According to RPBE//r2SCAN+rVV10, the reaction Sn* + 4 F* + N2H4(g) → Sn vacancy + SnF4(N2H4)(g) at a top Sn atom (originally bonded to 6 F) on SnF4(001) surface (1.65 nm² cell) (remark: not checked against measurements) has a ΔE_overall per atom removed of 0.53 eV.

At the transition-state theory on r2SCAN+rVV10 level, the reaction SnH2* → Sn* + H2(g) (elimination from an adsorbed fragment; the group's H leaves with one of its own H atoms) bridging neighbouring atoms of two dimers in one row (Ge and Ge) on otherwise clean Ge(001)-(2×1) surface (2.56 nm² cell) (remark: not checked against measurements; a state with two lone dangling bonds may have a lower, spin-polarized form; the surface rearranged as it relaxed) shows a log10 of k in 1/s for the activated step at a temperature of 300 °C of 5.7, a log10 of k in 1/s for the activated step at a temperature of 400 °C of 6.8 and a log10 of k in 1/s for the activated step at a temperature of 500 °C of 7.6.

According to r2SCAN+rVV10//rev-vdW-DF2, Ni(CH2CHCH2) on Ni-terminated δ-Ni2Si(100) (b < a < c setting) with 8.6 SiCl nm⁻² preadsorbed (1.05 nm² cell) (remark: the same calculation in rev-vdW-DF2 missed its lab check on clean surfaces; the layer rearranges into a lower form than its reference; it binds differently on the clean surface) has a shift in adsorption energy vs. the clean surface (positive if weaker) of 2.03 eV.

According to TASK, substitutional titanium (Ti_Al) with additional hydrogen near the a-Al2O3/a-InGaZnO4 heterointerface (1.3 Å into the amorphous Al2O3 from interface 1) (remark: one site in one model; the passivant doesn't stay bonded at the defect; its depth differs with its charge; the same calculation in HSE06 missed its lab check) has a thermodynamic transition level ε(+2/+1) relative to the valence band maximum of amorphous InGaZnO4 of 2.29 eV.

According to HISS, an O vacancy in amorphous In-Ga-Zn oxide (In:Ga:Zn = 3:1:1) (mean over samples) (remark: a learned potential made the glass; not checked against measurements; some of its traps are shallow in r2SCAN, and may ionise in a larger cell) has a (+2/0) charge transition level below the conduction band minimum, between the most stable site of each charge state of -0.19 eV.

According to B3LYP-D4/C-PCM, the second transition state in the aqueous oxidation of the Si-H bond of Si(SiH3)3-H (a cluster model of silicon) by HO2⁻ (1 further explicit water, etchant at 1 mol/L, multistep oxidation; at this point: H-O forms, Si-H breaks and O-O breaks) has a Si–H distance to the leaving group of 1.601 Å and a magnitude of the imaginary vibrational frequency of 691 1/cm.

At the PBEsol on r2SCAN+rVV10 geometries level, a shorted capacitor of wurtzite Ga0.67Sc0.33N (0001) between Rh(111) electrodes (8 cation planes thick, ordered alloy with zigzag chains of the rarer cation, fcc Rh strained to fit the film, abrupt single-domain model) (remark: the same calculation in HSE06 missed its lab check) shows an electron Schottky barrier height with polarization pointing away from the interface of 1.60 eV, an electron Schottky barrier height with polarization pointing toward the interface of 1.88 eV, a Φ_p (P pointing away from the interface) of 1.46 eV and a p-type Schottky barrier with polarisation pointing towards the interface of 1.17 eV.

At the r2SCAN on r2SCAN+rVV10 geometries level, 2H-MoTe2 (P63/mmc) with V on 12.5% of the Mo sites (1.6×10²¹ cm⁻³) (bulk layered crystal, periodic array of neutral dopants, at the undoped r2SCAN+rVV10 lattice, no spin-orbit coupling) (remark: not checked against measurements) shows a mean energy of the majority-spin V d level in the conduction band relative to the VBM of 1.06 eV, a minimum energy of the spin-majority V d level in the CB, measured from the valence band maximum of 0.64 eV, a maximum energy of the majority-spin V d-like conduction-band resonance above E_VBM of 2.03 eV, a percent occupancy of the majority-spin V d resonant level in the conduction band of 0.0 % and a PDOS weight on V of the majority-spin V-d conduction-band level of 36 %.